Compound, Case, Method, Remark, ⁶⁹Ga isotropic hyperfine coupling [MHz], "b(⁶⁹Ga) (axial hf term, A∥ = a + 2b) [MHz]"
GaN, "Mo-for-Ga substitution, charge +2, spin 1/2, about Cs symmetry, nucleus: Ga with 4 N at 1.92 to 2.03 Å, 3.22 Å from the atom with the most spin, mean of 2 alike", r²SCAN on HSE06 geometries, the isotropic part lacks core polarization; in a test radical the isotropic part was over 25% off the all-electron value, 90.0, 4.90
monoclinic Ga2O3, "As-for-Ga substitution, charge +1, spin 1/2, on the Ga site with 4 O at a mean 1.84 Å, about Cs symmetry, nucleus: Ga with 4 O at 1.83 to 1.86 Å, 5.89 Å from the atom with the most spin", PBEsol on HSE06 geometries, this charge is never the stable one; the isotropic part lacks core polarization, 35.0, 1.53